Q: What does DFT-r2SCAN give for Al$_{2}$La$_{2}$Pd$_{3}$ [Cmcm]?
A: The shear modulus of elasticity is 19 GPa and the Young's modulus E is 53 GPa.

Task: estimate the r2SCAN, with the LDA for the positron result for N$_{4}$NbZr$_{4}$ [I4/m].
Answer: defect-free positron lifetime τ$_{bulk}$ 137 ps

Task: estimate the DFT-r2SCAN result for HoGa3 [P63/mmc].
Answer: ΔH$_{f}$ -0.56 eV/atom

Task: estimate the r2SCAN+rVV10 result for a (110) slab of Ca$_{3}$O$_{7}$Ti$_{2}$ [Cmc2$_{1}$].
Answer: surface energy γ 1.29 J m-2

Q: What does DFT-PBEsol give for Si$_{4}$V$_{5}$ [P4$_{1}$2$_{1}$2]?
A: The average volume per atom is 12.9 Å^3/atom.

Task: estimate the r2SCAN+rVV10 result for Sc11Ge10 [I4/mmm].
Answer: D$_{calc}$ 5.06 g cm⁻³, E$_{compound}$ − E$_{competing}$ phases 16 meV per atom, crystal binding energy relative to isolated atoms 5.06 eV/atom and density of states at the Fermi level 0.52 per eV per atom

Q: What does DFT-r2SCAN give for a neutral missing cadmium atom in ordered Hg$_{0.2}$Cd$_{0.8}$S [Cmc2$_{1}$] (Cd-rich chemical potentials)?
A: The defect formation enthalpy ΔH$_{f}$ is 3.86 eV.

Q: What does r2SCAN+rVV10 give for SmPdGa3 [I-4m2, tetragonal] (remark: 4f moments left out)?
A: The magnetization M is 0.00 μB/atom.

Q: What does DFT-r2SCAN give for the (100) surface of V4Al5 [C2/m]?
A: The WF is 3.73 eV.

Q: What does DFT-r2SCAN give for a (121) slab of Be$_{15}$InP$_{32}$Sn$_{16}$ [P$\bar{4}$]?
A: The surface energy γ is 0.94 J m-2.

Q: What does r2SCAN+rVV10 give for a (01$\bar{1}$8) slab of Hg$_{2}$In$_{2}$S [R$\bar{3}$m]?
A: The surface energy γ is 0.53 J m-2.

Q: What does DFT-r2SCAN give for Ca$_{5}$Ge$_{3}$O [I4/mcm]?
A: The computed band-gap energy is 0.00 eV.

Q: What does BEEF-vdW, on RPBE's structures give for the (11-20) surface of Ni2HfSb [P63/mmc] (slab: large)?
A: The energy of adsorption E$_{ad}$ of carbon at the BEEF-vdW level is 1.87 eV.

Task: estimate the r2SCAN+rVV10 result for a (110) slab of Ca$_{35}$N$_{12}$Te$_{18}$W [P1] (remark: may be polar).
Answer: surface energy γ 0.71 J m-2

Q: What does DFT-r2SCAN give for GaHgLa [P6$_{3}$mc]?
A: The D$_{calc}$ is 8.97 g cm⁻³, the E$_{compound}$ − E$_{competing}$ phases is 14 meV per atom, the crystal binding energy relative to isolated atoms is 3.10 eV/atom and the density of states at the Fermi level is 0.07 per eV per atom.

Task: estimate the DFT-r2SCAN result for a (114) slab of Ga$_{8}$Mg$_{3}$N$_{16}$Sn$_{4}$Zn [I$\bar{4}$m2].
Answer: surface energy γ 1.88 J m-2